Calculated properties

[HSE06 ΔSCF on r²SCAN+rVV10 geometries] dried amorphous SiO₂ substrate with exposed, strained silicon sites and 1.4 × 10¹⁴ free OH groups per cm², C atom (in C3H8N; bonded to 2 H, N and C; one of 2 alike) of reacted Hf(NEtMe)4 (split into C6H16HfN2 (on O and Si) and 2 × C3H8N (on Si)), surface coverage 0.69 nm⁻² (remark: not checked against measurements; one small patch, and a learned potential made the glass; the surface is metastable, as it has a lower form; other products may be lower): core-level C 1s binding-energy shift (relative to C bonded to 2 H, N and C in gaseous Hf(NEtMe)4) = 0.32 eV